Simulation summary

The (100) surface of Sc2O3 (scandium sesquioxide) [Amm2, #38] was studied in r²SCAN, where its surface energy γ equals 0.89 J m-2.
Within r²SCAN, Cu2Ta2TeSe3 [P3m1] is found to have a net magnetization of 0.00 μB per atom.